First-principles data

1. Y2SnSb in Cmcm: r2SCAN+rVV10 mean interband ε2 from 800 to 2500 nm 15
2. tetragonal Ge3Rh4ScY2 in P-4m2: r2SCAN meta-GGA mean interband ε2 from 800 to 2500 nm 32
3. tetragonal AsPd5Zn in P4/mmm: r2SCAN meta-GGA mean interband ε2 from 800 to 2500 nm 32
4. tetragonal GaPtRuTi in I-4m2: r2SCAN meta-GGA mean interband ε2 from 800 to 2500 nm 9.8
5. orthorhombic Ba2CuPdSn4 in Amm2: r2SCAN meta-GGA mean interband ε2 from 800 to 2500 nm 24
6. orthorhombic Ge3PtSr2 in Pmm2: r2SCAN meta-GGA mean interband ε2 from 800 to 2500 nm 18
7. orthorhombic GePdY2 in Amm2: r2SCAN meta-GGA mean interband ε2 from 800 to 2500 nm 27
8. tetragonal LaNNiP in P4/nmm: r2SCAN meta-GGA mean interband ε2 from 800 to 2500 nm 9.1
9. orthorhombic InPd5 in Cmmm: r2SCAN meta-GGA mean interband ε2 from 800 to 2500 nm 44
10. tetragonal BiSbTi4 in I4mm: r2SCAN meta-GGA mean interband ε2 from 800 to 2500 nm 37
11. hexagonal AsCTi2 in P63/mmc: r2SCAN meta-GGA mean interband ε2 from 800 to 2500 nm 25
12. tetragonal B4HfNi4 in P42/nmc: r2SCAN meta-GGA mean interband ε2 from 800 to 2500 nm 33
13. SmNi2Sb2 in P4/nmm: r2SCAN meta-GGA mean interband ε2 from 800 to 2500 nm 32
14. hexagonal AlGaZn2Zr2 in P-6m2: r2SCAN meta-GGA mean interband ε2 from 800 to 2500 nm 20
15. La2RhIr3Si4 in P-4m2: r2SCAN meta-GGA mean interband ε2 from 800 to 2500 nm 22
16. tetragonal AuNNbTi2 in P4/mmm: r2SCAN meta-GGA mean interband ε2 from 800 to 2500 nm 38